HSE06 predicts that V₅W₂ (R3̄m) has a formation energy from the elements of -0.1 eV atom⁻¹.
vdW-DF predicts that CsRbO8BrCl (R3m) has a formation energy from the elements of -0.5 eV atom⁻¹.
SCAN+rVV10 predicts that PN₂F₅ (P1) has a formation energy from the elements of -2.1 eV atom⁻¹.
PBEsol gives PbSnCdSe₃ (P2₁/m) a formation energy from the elements of -0.4 eV atom⁻¹.
MACE-MPA-0 (machine-learned potential) gives platinum(II) oxide (Fm3̄m) a formation energy from the elements of 0.4 eV atom⁻¹. Measurements on PtO (P42/mmc) find a formation enthalpy of -71.2 kJ/mol (298 K).
SG4 gives BaAg₂SiS₃Se (P1) a formation energy from the elements of -0.8 eV atom⁻¹.
PBEsol gives dicalcium ruthenate (I4/mmm) a formation energy from the elements of -2.2 eV atom⁻¹.
PET-OMat-S (machine-learned potential) gives BeFe₂Si (Fm3̄m) a formation energy from the elements of -0.4 eV atom⁻¹.
MS-B86bl gives ScTaMoIr (F-43m) a formation energy from the elements of -0.4 eV atom⁻¹.
vdW-DF-cx gives CuInSn2O6 (R3) a formation energy from the elements of -1.4 eV atom⁻¹.
PBEsol gives RbAuH₂S₂ (Pm) a formation energy from the elements of -0.4 eV atom⁻¹.
HSE06 gives SnSi₆C₃Ge₄ (R3m) (remark: doubtful: it includes the strain energy of another functional's geometry) a formation energy from the elements of 0.4 eV atom⁻¹.